Calculated properties

NaAu3HfTe4 (P-43m), neutral Te vacancy, 36-atom cell, from the pure elements by hybrid DFT (HSE06) (remark: doubtful: it includes the strain energy of another functional's geometry) => E_f 2.7 eV
ScGe2TaO8 (No. 82), neutral Ta_Ge (site 1 of 2), 24 atoms per supercell, pure elements as reference by MACE-MPA-0 (machine-learned potential) => E_f -3.9 eV
Ag8Al3 (No. 12), neutral Al_Ag (site 3 of 4), Al-rich limit, 33-atom supercell by DFT-PBEsol => E_f -0.1 eV
RuRhAl12 (No. 38), neutral Vac_Rh, 56 atoms per supercell, pure elements as reference by DFT-PBEsol => E_f 3.6 eV
TaSi7C8 (No. 8), neutral Ta_Si (site 7 of 7), 32 atoms per supercell, pure elements as reference by r²SCAN+SOC => E_f 2.8 eV
MgHg2STe2 (Cm), neutral Hg vacancy (next to 2 S and 2 Te), 36-atom cell, from the pure elements by DFT (r2SCAN) => E_f 1.5 eV
Na6OTe2 (P-3m1), neutral Na vacancy, 27-atom cell, from the pure elements by DFT-PBEsol => E_f 2.3 eV
Ba2LuBiO6 (No. 225), neutral Vac_O, 30 atoms per supercell, pure elements as reference by hybrid DFT (HSE06) (remark: doubtful: it includes the strain energy of another functional's geometry) => E_f 2.4 eV